First-principles data

formula & space group & system & theory & remark & density of states at the Fermi level [states/(eV atom)] \\
\hline
amorphous Mo₆₀Si₁₅N₂₅ (a-Mo₆₀Si₁₅N₂₅) & - & melt-quenched & r2SCAN on PBEsol geometries & a learned potential made the glass & 0.53 \\
V3Si & Pm-3n & randomly placed Si vacancies, 6.2 per 100 lattice sites, or 25% of the Si sites & DFT (PBEsol) & many defects may have changed form on relaxing & 1.2 \\